Computed values

compound, space group, functional, result
Sr3Cu9Ga2, "Immm, orthorhombic", r2SCAN meta-GGA, states at the Fermi level per eV per atom of its element (Sr 4d) 0.42; states at the Fermi level per eV per atom of its element (Cu 3d) 0.098; states at the Fermi level per eV per atom of its element (Ga 4s) 0.046; states at the Fermi level per eV per atom of its element (Ga 4p) 0.74
Fe3RhSb8, P2/m, r2SCAN meta-GGA, states at the Fermi level per eV per atom of its element (Fe 3d) 0.54; states at the Fermi level per eV per atom of its element (Rh 4d) 0.26; states at the Fermi level per eV per atom of its element (Sb 5s) 0.014; states at the Fermi level per eV per atom of its element (Sb 5p) 0.14
Rb2AmTa2O7, "I4/mmm, tetragonal", r2SCAN meta-GGA, states at the Fermi level per eV per atom of its element (Am 6d) 0.009; states at the Fermi level per eV per atom of its element (Am 5f) 2.33; states at the Fermi level per eV per atom of its element (Ta 5d) 0.044; states at the Fermi level per eV per atom of its element (O 2p) 0.021
CaAgZn, "Imm2, orthorhombic", r2SCAN meta-GGA, states at the Fermi level per eV per atom of its element (Ca 3d) 0.57; states at the Fermi level per eV per atom of its element (Ag 4d) 0.034; states at the Fermi level per eV per atom of its element (Zn 3d) 0.005
AgAu12Al6, "R-3, rhombohedral", r2SCAN meta-GGA, states at the Fermi level per eV per atom of its element (Ag 4d) 0.043; states at the Fermi level per eV per atom of its element (Au 5d) 0.077; states at the Fermi level per eV per atom of its element (Al 3p) 0.33
La6IrIn3, "Pnnm, orthorhombic", r2SCAN meta-GGA, states at the Fermi level per eV per atom of its element (La 5d) 0.71; states at the Fermi level per eV per atom of its element (La 4f) 0.10; states at the Fermi level per eV per atom of its element (Ir 5d) 0.18; states at the Fermi level per eV per atom of its element (In 5s) 0.017; states at the Fermi level per eV per atom of its element (In 5p) 0.55
Ba2In2Bi2Sb, "C2/m, monoclinic", r²SCAN+rVV10, states at the Fermi level per eV per atom of its element (Sb 5p) 0.18
EuY2Cu2Al7, R-3m, r2SCAN meta-GGA, states at the Fermi level per eV per atom of its element (Eu 5d) 0.54; states at the Fermi level per eV per atom of its element (Eu 4f) 1.05; states at the Fermi level per eV per atom of its element (Y 4d) 0.96; states at the Fermi level per eV per atom of its element (Cu 3d) 0.072; states at the Fermi level per eV per atom of its element (Al 3p) 0.26
ScZr3Pd12, "P4/mmm, tetragonal", r2SCAN meta-GGA, states at the Fermi level per eV per atom of its element (Sc 3d) 0.097; states at the Fermi level per eV per atom of its element (Zr 4d) 0.13; states at the Fermi level per eV per atom of its element (Pd 4d) 0.015
Zr5Ga, "P-62m, hexagonal", r2SCAN meta-GGA, states at the Fermi level per eV per atom of its element (Zr 4d) 0.79; states at the Fermi level per eV per atom of its element (Ga 4s) 0.025; states at the Fermi level per eV per atom of its element (Ga 4p) 0.22
Ti3Nb3Sb2, "Pmm2, orthorhombic", r2SCAN meta-GGA, states at the Fermi level per eV per atom of its element (Ti 3d) 1.51; states at the Fermi level per eV per atom of its element (Nb 4d) 1.18; states at the Fermi level per eV per atom of its element (Sb 5s) 0.022; states at the Fermi level per eV per atom of its element (Sb 5p) 0.15
CaY5, "Cm, monoclinic", r2SCAN meta-GGA, states at the Fermi level per eV per atom of its element (Ca 3d) 0.37; states at the Fermi level per eV per atom of its element (Y 4d) 0.82
Sc2TiSnC, P4/mmm, r2SCAN meta-GGA, states at the Fermi level per eV per atom of its element (Sc 3d) 0.63; states at the Fermi level per eV per atom of its element (Ti 3d) 0.96; states at the Fermi level per eV per atom of its element (Sn 5s) 0.007; states at the Fermi level per eV per atom of its element (Sn 5p) 0.053; states at the Fermi level per eV per atom of its element (C 2p) 0.059
ZrPdGa2, "Pnma, orthorhombic", r2SCAN meta-GGA, states at the Fermi level per eV per atom of its element (Zr 4d) 0.36; states at the Fermi level per eV per atom of its element (Pd 4d) 0.051; states at the Fermi level per eV per atom of its element (Ga 4s) 0.008; states at the Fermi level per eV per atom of its element (Ga 4p) 0.054
FeCo3, "P4/mmm, tetragonal", r2SCAN meta-GGA, states at the Fermi level per eV per atom of its element (Fe 3d) 0.45; states at the Fermi level per eV per atom of its element (Co 3d) 0.55
Y5Bi4As, "I4/mmm, tetragonal", r²SCAN+rVV10, states at the Fermi level per eV per atom of its element (Y 4d) 0.14; states at the Fermi level per eV per atom of its element (Bi 6s) 0.001; states at the Fermi level per eV per atom of its element (Bi 6p) 0.080; states at the Fermi level per eV per atom of its element (As 4s) 0.00; states at the Fermi level per eV per atom of its element (As 4p) 0.042